Computed values

| Compound | System | Theory | Remark | Result |
|---|---|---|---|---|
| the gas-phase reaction TaF5 + H2O → TaF4(OH) + HF | - | r2SCAN-D4//PBE0-D3(BJ) | not checked against measurements | ΔH_rxn at 298 K 28.1 kJ/mol |
| interstitial O near the interface of amorphous SiO2 on amorphous InGaZnO4 | 3.2 Å into the amorphous InGaZnO4 from interface 2, bonded to 2 In + 1 O at charge +1, bonded to 3 In + 1 Zn at charge -2 | HISS | one site in one model; the glass itself may hold the carrier; includes a wider rearrangement of the stack; the same calculation in HSE06 missed its lab check | 0/-2 trap level above the valence band edge of amorphous InGaZnO4 2.88 eV |
| Al at the bcc Mo Σ19(116)[1-10] STGB | 1.63 solutes per nm² of boundary | DFT (PBEsol) | the same calculation in r2SCAN missed its lab check | E_seg at the most stable site (reference: most stable site in bulk Mo, negative = bound) -0.59 eV |
| a-SiO2 (4.1 OH/nm²) | C atom (in C6H14NSi; bonded to 2 H, N and C; one of 2 alike) of the adsorbed product of the step O-H* + SiMe3(NC4H8) → O-SiMe2(NC4H8)* + CH4, coverage = 0.69/nm2 | PBEsol ΔSCF on r2SCAN+rVV10 geometries | its lab check passed, but had no case like this; one small patch, and a learned potential made the glass; the surface is metastable, as it has a lower form; the product may have lower forms | C 1s core-electron binding energy (CEBE) from the adsorbate-free substrate's vacuum level on a scale anchored to one measured line 290.98 eV |
| aqueous cleavage of the Si-Cl bond of Si(OSiH3)(OH)2-Cl (a cluster model of SiO2 with leftover Cl) by water | adduct-free direct route in pure H₂O, 3 explicit waters in addition to the reactants | ωB97M-V/C-PCM//B3LYP-D4 | this method missed its lab check | ΔGRC relative to isolated reactants (T = 25 °C) 6.7 kJ/mol; ΔGTS vs. isolated reactants (Si–O formation + Si–Cl scission + H transfer, T = 25 °C) 41.1 kJ/mol; Gibbs free energy of the product complex relative to the separated reactants at 25 °C -15.3 kJ/mol |
| the gas-phase reaction Mo2O4F4 → 2 MoO2F2 | - | r2SCAN+rVV10//PBE0-D3(BJ) | not checked against measurements | 298 K dissociation enthalpy 51.2 kJ/mol |
| Ni in place of one Si atom 0.6 Å below the Co/Si-terminated CoSi(100) surface | - | BEEF-vdW on rescaled rev-vdW-DF2 geometries | the same calculation in rev-vdW-DF2 missed its lab check on pure metals | energy of the impurity at this site relative to the same kind of site 4.4 Å deep (negative means more stable here) -0.16 eV |
| 2-atom Co cluster on the bare MgO(100) surface | most stable configuration found, no reaction with the surface | HSE06+D3(BJ)//r2SCAN+rVV10 | the same calculation in r2SCAN+rVV10 missed its lab check | energy per atom to break the cluster up completely into isolated adatoms on the surface 0.25 eV; reaction energy for cluster(N) → cluster(N−1) + isolated adatom, all adsorbed 0.51 eV; average binding energy per atom of the supported cluster, free-atom reference (positive = bound) 1.51 eV |